DFT results

a Si vacancy with added H near the interface of pseudomorphic Si0.75Ge0.25 on Si(001) (3.4 Å into the Si0.75Ge0.25 from interface 1) was studied in TASK (remark: one site in one model; the same calculation in HSE06 missed its lab check), where its transition level above valence band of Si0.75Ge0.25 (0/-1) equals 0.26 eV. Within TASK, Au on Si's site near the interface of SiO2 on Si0.75Ge0.25(001) strained to Si (3.6 Å into the Si0.75Ge0.25 from interface 1) (remark: one site in one model; one charge is only metastable) is found to have a transition level above valence band of Si0.75Ge0.25 (+1/0) of -0.37 eV and a transition level above valence band of Si0.75Ge0.25 (-1/-2) of 1.11 eV.